## Lu3ScSe3O4 (Amm2), at the lattice parameters of Lu3ScS3O4
HSE06 hybrid DFT results
remark: doubtful: the k-mesh, or the interpolation on it, may be too coarse
calculated bandgap energy: 1.36 eV

## ordered Mg0.5Zn0.5S (I-42d)
DSH results
calculated bandgap energy: 4.61 eV

## RhPdZnGa (P4mm)
HSE06 hybrid DFT results
calculated bandgap energy: 0.00 eV

## cesium astatide (Pm-3m)
r²SCANh results
calculated bandgap energy: 4.01 eV

## MgSiSe3 (R-3)
DFT (PBEsol) results
calculated bandgap energy: 0.72 eV

## PtAu (R-3m)
PBEsol+SOC results
calculated bandgap energy: 0.00 eV
lab value: Au0.5Pt0.5 (alloy): band gap = 0 eV (metallic, no gap)

## Sn2TiS3Se3 (P3m1), external pressure of 1 GPa
HSE06 hybrid DFT results
calculated bandgap energy: 0.94 eV

## Sn2HfSiO8 (Cmmm), at the lattice parameters of Sn2GeSiO8
DD-RSH-CAM+SOC results
calculated bandgap energy: 6.55 eV

## Nb2Ni (P63/mmc)
HSE12s results
calculated bandgap energy: 0.00 eV

## ordered Na0.5Rb0.5BiS2 (C2)
M06-HF results
calculated bandgap energy: 6.72 eV

## CaGeN (P4/nmm)
HISS results
calculated bandgap energy: 0.00 eV

## δ-Al3Ni2, [0001]–[11-20] shear strain: +1.5%
AM05 results
calculated bandgap energy: 0.00 eV

## La2Ag2O5 (C2/m), external pressure of 8 GPa
EV93 results
calculated bandgap energy: 0.00 eV

## Au4AgSn3 (Pmm2), uniaxial strain ∥ [001]: -2%
TM results
calculated bandgap energy: 0.00 eV

## SrMgAgSi2 (I-4m2)
HISS+SOC results
calculated bandgap energy: 0.00 eV

## ordered MgIn0.75Ga0.25 (P4/mmm)
HSE06 hybrid DFT results
calculated bandgap energy: 0.00 eV